Relaxed structures from a DFT study of these cases:
- an S vacancy with added 2 H near the interface of amorphous SiO2 on monolayer MoS2
- an S vacancy near the interface of amorphous SiO2 on monolayer MoS2

They can include metastable forms and reference structures, such as a clean host or a free molecule. Learned potentials proposed many of the starting structures, and made any amorphous part.

A periodic cell (H10Mo16O86S31Si41), relaxed in r2SCAN+rVV10:
184
Lattice="12.6898 0 0 0 10.9897 0 0 0 22.2049" pbc="T T T"
S 2.372 2.779 1.439
S 0.765 0.036 1.526
S 3.974 0.003 1.503
S 5.519 2.763 1.535
S 11.914 2.754 1.54
S 3.971 5.532 1.496
S 0.742 5.552 1.481
S 7.125 0.029 1.566
S 10.3 0.027 1.568
S 8.716 2.766 1.558
S 7.125 5.512 1.558
S 10.292 5.523 1.553
S 2.369 8.251 1.551
S 5.551 8.265 1.563
S 8.715 8.28 1.567
S 11.868 8.286 1.562
Mo 3.853 1.791 3.021
Mo 2.33 4.625 2.981
Mo 0.906 1.836 3.063
Mo 7.113 1.86 3.106
Mo 10.313 1.86 3.11
Mo 5.505 4.605 3.088
Mo 8.714 4.595 3.113
Mo 11.907 4.618 3.075
Mo 0.771 7.342 3.094
Mo 3.945 7.328 3.092
Mo 7.141 7.343 3.116
Mo 10.297 7.355 3.117
Mo 2.37 10.097 3.077
Mo 5.528 10.106 3.112
Mo 8.709 10.098 3.125
Mo 11.899 10.116 3.122
H 2.276 3.101 4.004
S 5.425 2.747 4.604
S 11.993 2.772 4.598
S 0.806 5.48 4.634
S 3.885 5.462 4.619
S 5.531 8.242 4.642
S 2.36 8.26 4.64
S 7.112 0.042 4.672
S 10.299 0.03 4.66
S 0.846 0.063 4.668
S 3.882 0.069 4.654
S 8.714 2.771 4.673
S 7.108 5.495 4.657
S 10.316 5.504 4.651
S 8.715 8.261 4.681
S 11.895 8.267 4.67
H 5.191 8.993 6.43
H 4.392 10.382 6.441
H 11.594 6.58 6.992
O 11.159 1.351 7.139
O 4.837 9.707 7.071
H 10.865 0.506 7.495
O 10.977 3.949 7.678
H 10.307 8.348 7.732
O 11.034 6.629 7.777
O 9.787 9.166 7.833
O 0.652 2.739 7.924
Si 11.709 2.556 8.045
O 7.279 9.895 8.056
Si 5.755 10.168 8.443
Si 10.836 5.252 8.634
O 5.295 0.682 8.691
Si 8.499 9.076 8.79
O 3.116 2.145 8.876
O 8.035 7.569 9.119
Si 1.554 2.337 9.216
O 9.344 5.301 9.259
O 5.531 3.155 9.448
Si 4.573 1.876 9.531
O 6.62 5.437 9.505
O 11.421 2.241 9.635
O 5.328 9.167 9.597
O 0.949 0.908 9.765
O 11.985 5.125 9.767
Si 8.054 6.116 9.808
O 8.746 9.807 10.204
Si 5.551 4.529 10.302
O 4.06 5.134 10.278
O 1.318 3.458 10.38
O 11.213 10.74 10.41
Si 12.166 1.059 10.459
O 1.64 6.043 10.463
Si 0.566 4.859 10.717
O 3.65 7.634 10.792
Si 4.515 8.943 10.978
O 4.456 1.559 11.109
Si 3.118 6.16 11.086
Si 9.735 10.704 11.086
O 9.139 1.232 11.152
O 3.503 10.173 11.228
O 8.124 6.09 11.426
O 5.882 4.362 11.887
O 12.459 1.445 12.007
O 10.568 6.004 12.006
Si 3.775 0.507 12.13
O 9.162 3.675 12.178
O 5.597 8.842 12.179
O 0.168 4.967 12.302
O 7.005 2.141 12.416
Si 8.63 2.158 12.386
Si 9.16 5.298 12.375
O 0.794 10.054 12.514
O 9.806 10.118 12.599
O 2.391 1.137 12.652
O 3.105 5.894 12.691
O 12.566 7.593 12.756
Si 0.867 0.647 12.891
Si 11.895 6.132 12.92
Si 6.077 3.291 13.08
O 4.79 0.05 13.311
Si 0.731 8.753 13.473
Si 5.853 9.816 13.463
O 7.355 10.375 13.488
O 9.102 1.368 13.742
O 4.675 2.764 13.712
O 2.248 8.194 13.701
Si 8.9 10.734 13.812
O 8.879 5.59 13.928
Si 2.782 6.699 14.062
O 0.485 0.859 14.434
O 6.894 3.892 14.351
O 11.414 6.006 14.464
O 5.621 8.986 14.812
O 1.597 6.002 14.944
O 4.156 6.787 14.927
O 0.089 9.264 14.885
Si 9.908 6.049 15.084
Si 4.072 2.836 15.227
O 2.837 3.846 15.234
O 9.363 10.109 15.204
O 9.321 7.487 15.527
Si 0.293 10.72 15.584
O 3.56 1.389 15.722
Si 4.872 7.948 15.797
Si 6.785 3.65 15.955
Si 1.815 4.805 16.026
O 5.21 3.395 16.245
O 9.931 5.006 16.314
Si 9.254 8.911 16.282
O 7.624 2.33 16.409
O 11.758 0.213 16.473
O 0.519 3.923 16.484
O 1.637 10.698 16.472
O 3.747 8.761 16.628
O 7.38 4.892 16.817
O 5.963 7.395 16.876
Si 2.685 0.835 16.967
O 7.868 9.151 17.109
O 10.538 8.912 17.24
O 2.454 5.417 17.389
Si 8.862 4.896 17.528
O 9.613 1.077 17.604
O 1.905 2.043 17.697
Si 8.38 2.078 17.838
Si 11.176 0.806 17.855
Si 0.617 3.029 17.863
O 3.664 0.083 18.004
Si 6.689 8.396 17.954
Si 3.882 9.467 18.087
O 11.982 2.174 18.194
O 8.988 3.505 18.336
O 9.172 6.131 18.49
O 5.459 9.313 18.528
O 12.685 8.469 18.683
Si 11.176 9.061 18.719
H 6.804 0.784 18.815
O 7.355 1.556 18.969
Si 2.112 5.222 18.985
O 2.737 8.829 19.02
O 11.299 10.664 19.017
O 0.968 4.054 19.065
O 7.421 7.8 19.262
O 1.552 6.585 19.609
Si 1.337 8.183 19.568
H 3.848 3.986 19.696
Si 8.896 7.215 19.662
O 10.122 8.291 19.693
O 3.44 4.845 19.821
O 0.98 8.81 21.005
O 8.851 6.563 21.126
H 8.059 6.12 21.445
H 1.598 8.689 21.739

A periodic cell (H10Mo16O86S31Si41), relaxed in r2SCAN+rVV10:
184
Lattice="12.6898 0 0 0 10.9897 0 0 0 22.2049" pbc="T T T"
S 2.493 2.68 1.402
S 5.693 2.684 1.462
S 8.844 2.663 1.509
S 11.995 2.664 1.467
S 0.896 5.444 1.466
S 4.037 5.395 1.506
S 7.235 5.418 1.51
S 10.4 5.439 1.496
S 5.654 8.142 1.513
S 2.478 8.154 1.539
S 8.831 8.182 1.529
S 12 8.176 1.533
S 0.893 10.946 1.512
S 4.072 10.877 1.49
S 7.256 10.904 1.507
S 10.427 10.911 1.524
Mo 4.086 1.773 2.955
Mo 0.913 1.884 3.012
Mo 2.368 4.441 3.013
Mo 5.646 4.483 3.049
Mo 11.999 4.513 3.026
Mo 7.245 1.753 3.053
Mo 10.437 1.763 3.071
Mo 8.829 4.5 3.059
Mo 0.891 7.231 3.083
Mo 4.057 7.225 3.067
Mo 7.246 7.243 3.072
Mo 10.412 7.258 3.076
Mo 2.471 10.004 3.063
Mo 5.672 9.981 3.057
Mo 8.832 10.001 3.081
Mo 12.012 10.015 3.079
H 2.664 2.586 3.93
S 4.055 10.984 4.526
S 0.916 0.039 4.59
S 5.612 2.667 4.587
S 8.835 2.671 4.62
S 12.057 2.729 4.606
S 3.99 5.334 4.577
S 0.874 5.352 4.635
S 7.231 5.401 4.613
S 10.416 5.412 4.604
S 5.649 8.139 4.616
S 2.479 8.162 4.625
S 8.826 8.163 4.637
S 12.005 8.168 4.642
S 7.239 10.922 4.623
S 10.422 10.918 4.622
H 4.281 10.686 5.9
H 5 8.991 6.655
O 11.111 1.386 7.135
H 11.647 6.646 7.066
O 4.749 9.806 7.125
H 10.804 0.546 7.494
O 10.95 3.977 7.683
H 10.253 8.407 7.743
O 10.994 6.657 7.775
O 9.73 9.223 7.825
O 0.617 2.751 7.932
Si 11.673 2.58 8.055
O 7.229 9.946 8.075
Si 5.676 10.189 8.431
Si 10.804 5.282 8.638
O 5.29 0.718 8.773
Si 8.441 9.129 8.793
O 3.084 2.167 8.889
O 8.014 7.606 9.113
Si 1.524 2.358 9.228
O 9.311 5.334 9.254
O 5.476 3.213 9.455
O 6.594 5.477 9.504
Si 4.544 1.912 9.559
O 11.38 2.262 9.64
O 5.331 9.204 9.648
O 0.911 0.935 9.784
O 11.956 5.154 9.768
Si 8.025 6.159 9.805
O 8.718 9.832 10.22
Si 5.515 4.583 10.307
O 4.038 5.222 10.283
O 1.284 3.489 10.383
O 11.18 10.768 10.437
Si 12.129 1.089 10.476
O 1.605 6.08 10.46
Si 0.538 4.892 10.719
O 3.57 7.718 10.816
Si 4.479 9.003 10.996
O 4.403 1.654 11.149
Si 3.078 6.228 11.091
Si 9.696 10.733 11.103
O 9.106 1.264 11.168
O 3.482 10.25 11.237
O 8.099 6.127 11.424
O 5.845 4.412 11.893
O 12.422 1.491 12.021
O 10.542 6.04 12.007
Si 3.743 0.574 12.154
O 9.133 3.712 12.189
O 5.524 8.871 12.231
O 0.14 5.005 12.305
O 6.97 2.187 12.422
Si 8.595 2.195 12.396
Si 9.131 5.337 12.375
O 0.756 10.101 12.531
O 9.762 10.152 12.619
O 2.352 1.185 12.688
O 3.062 5.948 12.696
O 12.539 7.634 12.762
Si 0.828 0.695 12.908
Si 11.868 6.171 12.919
Si 6.041 3.339 13.082
O 4.755 0.11 13.335
Si 0.694 8.797 13.485
Si 5.802 9.863 13.492
O 7.311 10.409 13.511
O 4.642 2.816 13.726
O 2.21 8.245 13.726
O 9.059 1.406 13.757
Si 8.855 10.772 13.829
O 8.848 5.641 13.926
Si 2.748 6.748 14.07
O 6.861 3.939 14.354
O 0.432 0.904 14.45
O 11.387 6.045 14.464
O 4.123 6.832 14.935
O 5.573 9.052 14.857
O 0.045 9.306 14.897
O 1.565 6.044 14.954
Si 9.881 6.09 15.081
Si 4.043 2.882 15.241
O 9.322 10.152 15.225
O 2.803 3.885 15.254
O 9.3 7.527 15.539
Si 0.255 10.761 15.596
O 3.537 1.433 15.74
Si 4.831 7.989 15.817
Si 6.754 3.7 15.956
Si 1.781 4.85 16.036
O 5.181 3.445 16.258
O 9.902 5.038 16.305
Si 9.223 8.948 16.297
O 7.595 2.382 16.419
O 11.729 0.25 16.502
O 0.487 3.968 16.501
O 1.608 10.739 16.473
O 3.698 8.781 16.659
O 7.35 4.943 16.816
O 5.923 7.431 16.894
Si 2.654 0.873 16.975
O 7.838 9.177 17.131
O 10.505 8.954 17.261
O 2.42 5.466 17.399
Si 8.834 4.946 17.519
O 9.583 1.134 17.62
O 1.872 2.079 17.708
Si 8.35 2.135 17.848
Si 11.143 0.853 17.875
Si 0.589 3.071 17.877
O 3.628 0.118 18.016
Si 6.653 8.428 17.971
Si 3.847 9.503 18.108
O 11.953 2.218 18.216
O 8.954 3.564 18.346
O 9.151 6.194 18.464
O 5.424 9.348 18.547
O 12.645 8.518 18.723
Si 11.135 9.109 18.741
H 6.769 0.846 18.818
O 7.324 1.613 18.981
Si 2.081 5.269 18.993
O 11.254 10.712 19.041
O 0.945 4.094 19.079
O 2.704 8.873 19.053
O 7.381 7.827 19.282
H 3.872 4.081 19.634
O 1.51 6.625 19.626
Si 1.304 8.225 19.593
Si 8.865 7.25 19.658
O 10.079 8.338 19.716
O 3.414 4.901 19.828
O 0.964 8.844 21.04
O 8.837 6.555 21.105
H 8.062 6.065 21.394
H 1.629 8.775 21.736

A periodic cell (H10Mo16O86S31Si41, charge +1, net moment 1 μB), relaxed in r2SCAN+rVV10:
184
Lattice="12.6898 0 0 0 10.9897 0 0 0 22.2049" pbc="T T T"
H 2.386 2.909 0.169
S 5.747 2.801 1.429
S 4.11 10.966 1.432
S 7.273 0.026 1.496
S 10.437 0.033 1.507
S 0.904 0.053 1.49
S 2.517 2.797 1.52
S 8.868 2.783 1.497
S 12.004 2.786 1.464
S 4.077 5.546 1.49
S 7.259 5.527 1.512
S 10.43 5.548 1.5
S 0.913 5.574 1.469
S 2.512 8.286 1.542
S 5.68 8.261 1.505
S 8.853 8.287 1.51
S 12.012 8.293 1.522
Mo 4.166 1.832 2.907
Mo 0.901 1.932 3.01
Mo 7.272 1.872 3.04
Mo 2.446 4.623 3.017
Mo 5.654 4.6 3.041
Mo 12.034 4.624 3.031
Mo 5.671 10.105 3.046
Mo 2.509 10.153 3.05
Mo 10.446 1.874 3.06
Mo 8.855 4.609 3.058
Mo 0.91 7.369 3.074
Mo 4.093 7.353 3.071
Mo 7.267 7.36 3.059
Mo 10.433 7.372 3.071
Mo 8.848 10.108 3.063
Mo 12.03 10.13 3.068
H 2.177 2.997 4.004
S 7.253 0.043 4.609
S 10.429 0.037 4.609
S 0.945 0.124 4.596
S 4.083 0.112 4.57
S 5.626 2.763 4.569
S 8.851 2.78 4.616
S 12.053 2.817 4.591
S 0.912 5.51 4.617
S 4.046 5.475 4.595
S 7.248 5.516 4.606
S 10.443 5.526 4.608
S 2.506 8.31 4.617
S 5.683 8.276 4.613
S 8.841 8.277 4.627
S 12.02 8.295 4.633
O 11.177 1.422 7.076
H 4.538 8.652 7.118
O 4.548 9.595 7.301
H 10.754 0.642 7.452
O 10.975 4.007 7.669
H 10.187 8.339 7.705
O 9.634 9.139 7.702
H 12.006 6.923 7.772
O 0.638 2.78 7.933
O 11.079 6.693 7.89
Si 11.697 2.608 8.047
O 7.141 9.845 7.968
Si 5.604 10.094 8.43
O 5.27 0.661 8.68
Si 10.82 5.276 8.68
Si 8.368 9.081 8.714
O 3.085 2.139 8.871
O 7.983 7.559 9.098
Si 1.534 2.332 9.227
O 9.3 5.307 9.21
O 5.493 3.134 9.44
Si 4.551 1.835 9.515
O 6.586 5.415 9.492
O 11.363 2.241 9.605
O 0.888 0.907 9.737
O 11.967 5.095 9.801
Si 8.009 6.115 9.794
O 5.46 9.249 9.794
O 8.686 9.838 10.101
Si 5.514 4.505 10.291
O 4.025 5.122 10.261
Si 12.107 1.055 10.438
O 1.292 3.437 10.406
O 11.151 10.74 10.377
O 1.613 6.034 10.454
O 3.635 7.637 10.699
Si 0.557 4.842 10.75
Si 4.491 8.934 11.035
Si 9.658 10.697 11.03
O 9.084 1.232 11.123
O 4.406 1.54 11.099
Si 3.104 6.176 11.056
O 3.443 10.143 11.265
O 8.107 6.074 11.409
O 5.844 4.356 11.877
O 12.4 1.447 11.982
O 10.547 5.968 12.01
Si 3.723 0.499 12.127
O 9.121 3.657 12.18
O 0.161 4.966 12.331
O 5.438 8.748 12.34
O 6.957 2.131 12.418
Si 8.582 2.138 12.373
Si 9.128 5.279 12.371
O 0.721 10.06 12.502
O 9.704 10.081 12.533
O 2.334 1.14 12.637
O 3.096 5.944 12.668
O 12.52 7.59 12.762
Si 0.811 0.655 12.87
Si 11.865 6.122 12.932
Si 6.033 3.287 13.07
O 4.735 0.069 13.322
Si 0.677 8.763 13.465
Si 5.763 9.814 13.526
O 7.28 10.336 13.495
O 9.052 1.326 13.716
O 4.63 2.769 13.709
O 2.2 8.222 13.697
Si 8.832 10.694 13.774
O 8.844 5.583 13.922
Si 2.754 6.733 14.041
O 6.846 3.896 14.345
O 0.43 0.873 14.416
O 11.379 5.996 14.476
O 1.571 6.016 14.916
O 4.118 6.822 14.926
O 5.538 9.079 14.937
O 0.036 9.276 14.879
Si 9.869 6.03 15.084
Si 4.028 2.837 15.219
O 2.787 3.84 15.223
O 9.326 10.07 15.163
O 9.279 7.459 15.553
Si 0.237 10.737 15.565
O 3.521 1.392 15.73
Si 4.803 7.964 15.839
Si 6.732 3.661 15.944
Si 1.772 4.817 15.993
O 5.157 3.409 16.245
O 9.883 4.982 16.314
Si 9.216 8.901 16.267
O 7.569 2.341 16.411
O 11.701 0.232 16.457
O 0.472 3.949 16.468
O 1.575 10.716 16.469
O 3.651 8.714 16.699
O 7.325 4.901 16.815
O 5.902 7.401 16.91
Si 2.629 0.844 16.962
O 7.838 9.149 17.111
O 10.503 8.919 17.233
O 2.417 5.428 17.363
Si 8.807 4.897 17.52
O 9.56 1.093 17.611
O 1.854 2.061 17.693
Si 11.126 0.826 17.836
Si 8.321 2.088 17.837
Si 0.566 3.048 17.84
O 3.594 0.089 18.015
Si 6.647 8.417 17.956
Si 3.831 9.478 18.118
O 11.932 2.195 18.184
O 8.915 3.516 18.355
O 9.122 6.138 18.482
O 5.419 9.343 18.536
O 12.641 8.478 18.724
Si 11.133 9.082 18.708
H 6.715 0.806 18.759
Si 2.064 5.233 18.947
O 7.294 1.546 18.964
O 0.909 4.078 19.049
O 11.263 10.684 19.005
O 2.706 8.859 19.103
H 4.031 4.252 19.314
O 7.378 7.822 19.273
O 1.516 6.583 19.617
Si 8.859 7.236 19.637
Si 1.3 8.185 19.586
O 10.079 8.316 19.695
O 3.393 4.8 19.779
O 8.822 6.576 21.113
O 0.959 8.771 21.058
H 8.097 5.974 21.304
H 1.698 8.803 21.675

A periodic cell (H10Mo16O86S31Si41, charge +1, net moment 1 μB), relaxed in r2SCAN+rVV10:
184
Lattice="12.6898 0 0 0 10.9897 0 0 0 22.2049" pbc="T T T"
S 2.38 2.764 1.419
S 0.776 0.031 1.506
S 7.131 0.004 1.521
S 10.307 0.003 1.524
S 8.729 2.749 1.516
S 11.897 2.741 1.479
S 5.571 2.766 1.47
S 0.799 5.523 1.48
S 3.937 5.503 1.505
S 7.129 5.502 1.524
S 10.305 5.512 1.512
S 5.54 8.239 1.537
S 8.721 8.259 1.53
S 11.891 8.258 1.532
S 3.962 10.979 1.481
S 2.378 8.248 1.556
Mo 3.961 1.85 2.967
Mo 0.818 1.906 3.022
Mo 2.323 4.546 3.021
Mo 11.91 4.586 3.039
Mo 7.129 1.844 3.065
Mo 10.322 1.841 3.075
Mo 5.524 4.578 3.058
Mo 8.725 4.58 3.07
Mo 0.784 7.325 3.088
Mo 3.945 7.315 3.091
Mo 7.143 7.329 3.083
Mo 10.307 7.338 3.082
Mo 2.363 10.112 3.068
Mo 5.537 10.09 3.073
Mo 8.716 10.081 3.084
Mo 11.898 10.097 3.083
H 2.295 2.824 3.98
S 7.123 0.021 4.631
S 10.301 0.009 4.625
S 0.807 0.093 4.608
S 3.924 0.092 4.592
S 5.486 2.751 4.594
S 8.724 2.753 4.63
S 11.949 2.783 4.594
S 3.903 5.433 4.605
S 0.791 5.451 4.624
S 7.123 5.483 4.622
S 10.32 5.489 4.615
S 5.544 8.238 4.622
S 8.722 8.246 4.644
S 2.364 8.267 4.637
S 11.894 8.254 4.644
H 5.177 9.022 6.473
H 4.425 10.428 6.494
O 11.177 1.368 7.104
O 4.829 9.733 7.097
H 11.876 6.707 7.295
H 10.847 0.545 7.48
O 10.982 3.96 7.666
H 10.285 8.333 7.725
O 11.057 6.641 7.798
O 9.759 9.151 7.79
O 0.655 2.748 7.92
Si 11.711 2.567 8.043
O 7.271 9.905 8.053
Si 5.764 10.187 8.489
Si 10.838 5.252 8.643
O 5.296 0.698 8.709
Si 8.494 9.076 8.784
O 3.11 2.14 8.869
O 8.023 7.573 9.107
Si 1.55 2.335 9.22
O 9.332 5.312 9.217
O 5.513 3.175 9.443
Si 4.563 1.894 9.547
O 6.615 5.444 9.494
O 11.407 2.229 9.617
O 5.331 9.172 9.62
O 0.936 0.905 9.751
O 11.984 5.1 9.769
Si 8.048 6.12 9.799
O 8.751 9.808 10.191
Si 5.543 4.547 10.303
O 4.059 5.168 10.267
O 1.315 3.449 10.386
O 1.629 6.038 10.448
O 11.205 10.737 10.408
Si 12.157 1.055 10.456
Si 0.565 4.851 10.729
O 3.606 7.665 10.774
Si 4.49 8.956 10.994
O 9.128 1.232 11.148
O 4.442 1.588 11.122
Si 3.104 6.18 11.078
Si 9.728 10.706 11.089
O 3.497 10.204 11.22
O 8.133 6.087 11.412
O 5.871 4.377 11.884
O 12.45 1.455 11.997
O 10.573 6.001 12
Si 3.763 0.528 12.142
O 9.161 3.676 12.171
O 5.559 8.837 12.201
O 0.17 4.97 12.309
O 6.994 2.155 12.407
Si 8.62 2.161 12.383
Si 9.164 5.298 12.372
O 0.782 10.067 12.512
O 9.791 10.117 12.598
O 2.376 1.154 12.658
O 3.096 5.915 12.681
O 12.565 7.6 12.751
Si 0.853 0.66 12.893
Si 11.894 6.139 12.922
Si 6.068 3.303 13.078
O 4.777 0.062 13.317
Si 0.723 8.765 13.471
Si 5.834 9.822 13.475
O 7.339 10.373 13.48
O 9.087 1.369 13.737
O 4.666 2.777 13.711
O 2.242 8.212 13.697
Si 8.882 10.735 13.811
O 8.877 5.597 13.921
Si 2.772 6.715 14.056
O 6.887 3.903 14.348
O 0.461 0.872 14.433
O 11.408 6.019 14.464
O 5.606 9.003 14.831
O 1.582 6.014 14.928
O 4.144 6.796 14.924
O 0.079 9.275 14.883
Si 9.901 6.058 15.081
Si 4.063 2.852 15.227
O 2.829 3.862 15.234
O 9.344 10.114 15.206
O 9.308 7.493 15.528
Si 0.278 10.731 15.582
O 3.551 1.404 15.723
Si 4.854 7.954 15.802
Si 6.775 3.665 15.952
Si 1.798 4.821 16.014
O 5.2 3.413 16.245
O 9.924 5.013 16.311
Si 9.236 8.916 16.282
O 7.613 2.345 16.41
O 11.742 0.215 16.477
O 0.507 3.935 16.477
O 1.623 10.717 16.47
O 3.724 8.762 16.634
O 7.371 4.907 16.814
O 5.941 7.399 16.884
Si 2.673 0.851 16.965
O 7.851 9.154 17.113
O 10.515 8.917 17.249
O 2.431 5.446 17.377
Si 8.854 4.908 17.521
O 9.602 1.094 17.61
O 1.899 2.062 17.698
Si 8.369 2.094 17.838
Si 11.165 0.819 17.854
Si 0.607 3.044 17.857
O 3.648 0.093 18.004
Si 6.67 8.404 17.955
Si 3.866 9.478 18.086
O 11.976 2.184 18.195
O 8.974 3.522 18.342
O 9.165 6.145 18.485
O 5.44 9.32 18.534
O 12.658 8.471 18.706
Si 11.153 9.076 18.723
H 6.764 0.824 18.784
O 7.342 1.568 18.97
Si 2.096 5.243 18.969
O 2.721 8.843 19.03
O 11.285 10.678 19.022
O 0.952 4.076 19.058
O 7.403 7.806 19.266
H 3.947 4.103 19.496
O 1.536 6.594 19.627
Si 8.883 7.23 19.649
Si 1.322 8.193 19.566
O 10.1 8.312 19.711
O 3.434 4.858 19.795
O 0.986 8.824 21.017
O 8.828 6.566 21.119
H 8.07 6.013 21.331
H 1.696 8.826 21.668

A periodic cell (H10Mo16O86S31Si41, charge +2), relaxed in r2SCAN+rVV10:
184
Lattice="12.6898 0 0 0 10.9897 0 0 0 22.2049" pbc="T T T"
S 0.869 0.168 1.33
S 4.104 0.168 1.329
S 5.688 2.904 1.343
S 11.975 2.904 1.334
S 0.908 5.703 1.334
S 4.07 5.703 1.349
S 7.25 0.164 1.391
S 10.402 0.159 1.384
S 2.489 2.949 1.356
S 8.832 2.907 1.393
S 7.237 5.649 1.407
S 10.42 5.66 1.39
S 2.504 8.419 1.383
S 5.666 8.415 1.386
S 8.831 8.412 1.392
S 11.988 8.409 1.386
Mo 0.893 2.012 2.851
Mo 4.078 2.009 2.852
Mo 7.24 1.996 2.948
Mo 10.426 1.995 2.943
Mo 5.622 4.729 2.924
Mo 12.039 4.738 2.908
Mo 2.486 4.771 2.87
Mo 0.905 7.505 2.931
Mo 4.078 7.504 2.949
Mo 7.244 7.495 2.943
Mo 10.417 7.491 2.949
Mo 12.005 10.247 2.933
Mo 2.488 10.29 2.893
Mo 5.652 10.25 2.942
Mo 8.838 4.733 2.952
Mo 8.826 10.233 2.953
H 2.48 2.932 3.793
S 0.921 0.233 4.45
S 4.041 0.239 4.445
S 7.235 0.165 4.514
S 10.415 0.158 4.492
S 5.596 2.907 4.469
S 8.838 2.905 4.51
S 12.068 2.918 4.452
S 0.93 5.637 4.465
S 4.036 5.631 4.474
S 7.223 5.645 4.493
S 10.446 5.644 4.494
S 5.664 8.416 4.501
S 8.826 8.397 4.511
S 12.011 8.415 4.499
S 2.486 8.459 4.48
O 11.292 1.468 6.993
O 4.645 9.842 7.053
H 3.711 10.028 7.189
H 10.79 0.722 7.338
O 9.568 9.024 7.646
O 11.045 4.015 7.7
H 10.167 8.261 7.731
O 7.087 9.744 7.947
O 0.713 2.762 7.985
Si 11.768 2.607 8.054
O 11.178 6.686 8.063
H 12.074 7.002 8.218
Si 5.565 10.067 8.386
Si 8.332 9.01 8.7
Si 10.861 5.235 8.774
O 5.357 0.59 8.922
O 3.124 2.019 8.955
O 9.323 5.259 9.25
O 7.98 7.505 9.154
Si 1.57 2.253 9.289
O 5.478 3.121 9.53
O 5.165 9.014 9.534
O 11.382 2.161 9.575
O 6.619 5.351 9.578
O 0.891 0.818 9.725
Si 4.585 1.798 9.658
O 11.973 4.968 9.908
Si 8.035 6.064 9.856
O 8.652 9.835 10.044
O 11.13 10.671 10.337
Si 12.107 0.966 10.421
Si 5.532 4.484 10.4
O 4.073 5.163 10.371
O 1.314 3.323 10.494
O 1.61 5.922 10.535
Si 0.571 4.725 10.851
O 3.485 7.643 10.942
Si 4.437 8.913 10.966
Si 9.636 10.655 10.999
O 9.08 1.193 11.122
Si 3.075 6.125 11.186
O 3.482 10.195 11.203
O 4.413 1.591 11.251
O 8.15 6.04 11.468
O 12.395 1.328 11.974
O 5.858 4.309 11.986
O 10.581 5.906 12.081
O 5.566 8.833 12.129
Si 3.725 0.471 12.191
O 9.141 3.603 12.199
Si 8.601 2.086 12.395
O 0.174 4.855 12.429
Si 9.157 5.219 12.423
O 6.978 2.08 12.483
O 9.69 10.01 12.489
O 0.752 9.96 12.563
O 2.318 1.071 12.693
O 3.034 5.822 12.785
Si 0.799 0.564 12.899
O 12.566 7.491 12.851
Si 11.893 6.033 13.017
Si 6.051 3.219 13.165
Si 5.809 9.752 13.45
O 4.709 10.952 13.379
O 7.298 10.338 13.503
Si 0.703 8.682 13.553
O 9.115 1.262 13.715
O 4.648 2.706 13.824
O 2.216 8.135 13.821
Si 8.865 10.634 13.755
O 8.861 5.494 13.977
Si 2.741 6.632 14.158
O 0.397 0.807 14.437
O 6.879 3.795 14.447
O 11.394 5.914 14.555
O 5.627 8.856 14.769
O 0.04 9.222 14.949
O 4.124 6.691 15.01
O 1.571 5.948 15.078
Si 9.879 5.937 15.146
O 9.373 9.97 15.122
Si 4.06 2.768 15.34
O 2.861 3.821 15.412
O 9.28 7.361 15.623
Si 0.214 10.698 15.609
O 3.493 1.335 15.825
Si 4.87 7.884 15.798
Si 6.783 3.539 16.043
Si 1.802 4.764 16.16
Si 9.232 8.839 16.257
O 5.22 3.259 16.37
O 9.901 4.88 16.369
O 11.666 0.21 16.486
O 7.653 2.233 16.501
O 0.507 3.873 16.61
O 3.765 8.757 16.607
O 1.525 10.702 16.556
O 7.355 4.785 16.923
O 5.952 7.351 16.902
Si 2.613 0.789 17.063
O 7.855 9.133 17.09
O 10.515 8.875 17.233
Si 8.85 4.788 17.592
O 2.399 5.384 17.559
O 9.577 0.951 17.814
Si 11.162 0.73 17.919
O 1.884 2.002 17.855
Si 6.688 8.375 17.943
Si 8.36 1.992 17.951
Si 0.578 2.972 17.977
Si 3.874 9.396 18.088
O 3.571 10.988 18.1
O 11.953 2.097 18.3
O 8.984 3.417 18.444
O 5.45 9.272 18.548
O 9.179 6.029 18.552
O 0.002 8.31 18.651
Si 11.199 8.961 18.679
H 6.68 0.798 18.84
O 2.749 8.657 18.995
O 11.411 10.546 19.042
O 7.289 1.506 19.067
Si 2.03 5.156 19.132
O 0.868 4.006 19.205
O 7.45 7.784 19.247
H 3.986 4.158 19.504
Si 8.91 7.179 19.641
Si 1.336 8.096 19.567
O 10.158 8.225 19.704
O 1.513 6.511 19.844
O 3.329 4.663 19.993
H 0.58 9.676 20.916
O 1.039 8.834 20.999
O 8.82 6.561 21.142
H 8.144 5.886 21.249
H 2.513 3.045 22.2
